First-principles data

At the SevenNet-0 (machine-learned potential) level, La₄PS₇ in P4̄m2, No. 115 shows an energy of formation of -1.70 eV/atom.

According to PBEsol, Rb₃ScF₆ in Fm3̄m, No. 225 has an energy of formation of -3.26 eV/atom.

At the r²SCAN level, MgCdZnPbS₄ in I4̄, No. 82 shows an energy of formation of -0.93 eV/atom.

According to r²SCAN, Zr3NbIn2C2 in P3m1 has an energy of formation of -0.78 eV/atom.

At the r²SCAN+SOC level, KYbBr3 in Pm-3m shows an energy of formation of -2.32 eV/atom.

According to PBEsol, Pd4NiCoSn2 in Pmmm has an energy of formation of -0.33 eV/atom.

At the r²SCAN level, V₂AlO₆ in C2/m, No. 12 shows an energy of formation of -2.71 eV/atom.

At the PET-OMat-S (machine-learned potential) level, Cr₄Zn₂CAs in P3̄m1, No. 164 shows an energy of formation of 0.14 eV/atom.

According to LDA, Si₂BGe in C2/m, No. 12 (remark: doubtful: it includes the strain energy of another functional's geometry) has an energy of formation of 0.85 eV/atom.

At the rev-vdW-DF2 level, Sn₃TiS₄Se₄ in P2/m, No. 10 shows an energy of formation of -0.60 eV/atom.

According to SOGGA, Hf₂NbS₃Te₃ in P3m1, No. 156 (remark: doubtful: it includes the strain energy of another functional's geometry) has an energy of formation of -0.99 eV/atom.

At the PET-OMat-S (machine-learned potential) level, Ti₃NbAl₂ in P4/mmm, No. 123 shows an energy of formation of -0.27 eV/atom.

According to r²SCAN, Sc4SnAsTe2 in P2/m has an energy of formation of -1.27 eV/atom.

At the LDA level, CeIrCoSi2 in I-4m2 shows an energy of formation of -0.90 eV/atom.

According to r²SCAN, YScCu₂O₂Se₂ in P4mm, No. 99 has an energy of formation of -2.12 eV/atom.

At the LDA level, orthorhombic Sb₂Se₃ (remark: doubtful: it includes the strain energy of another functional's geometry) shows an energy of formation of -0.25 eV/atom. In experiments on it, the formation enthalpy is -127.6 kJ/mol (orthorhombic, 298 K).

According to PBEsol, Cd₃ZnSTe₃ in R3m, No. 160 has an energy of formation of -0.41 eV/atom.

At the MACE-MPA-0 (machine-learned potential) level, CsMnFeCl₆ in P312, No. 149 (remark: not the ground state) shows an energy of formation of -1.30 eV/atom.

According to r²SCAN, TaMn₂B₄ in Immm, No. 71 (remark: doubtful: it includes the strain energy of another functional's geometry) has an energy of formation of -0.59 eV/atom.

According to MS2, InGaB₄ in Immm, No. 71 (remark: doubtful: it includes the strain energy of another functional's geometry) has an energy of formation of 0.40 eV/atom.

According to MACE-MPA-0 (machine-learned potential), Ir₂NiAg₃ in C2/m, No. 12 has an energy of formation of 0.34 eV/atom.

According to TPSS, CdAlGaS2Te2 in C2 (remark: doubtful: it includes the strain energy of another functional's geometry) has an energy of formation of -0.60 eV/atom.

At the LDA level, HfTaNbN₃ in P3m1, No. 156 (remark: doubtful: it includes the strain energy of another functional's geometry) shows an energy of formation of -1.87 eV/atom.

At the r²SCAN level, TiTaMoCo in Imm2, No. 44 shows an energy of formation of -0.09 eV/atom.